[TASK] O vacancy with added H and OH near the interface of nitrided SiO2 on the polar faces of 4H-SiC, 0.9 Å past interface 1 into nitrided amorphous SiO₂ on the 4H-SiC(0001) Si face (remark: one site in one model; shallow levels aren't counted; a lower structure may be missing): stable charge state at the VBM of 4H-SiC = 2 e, lowest-formation-energy charge state at the 4H-SiC conduction band minimum = 0.00 e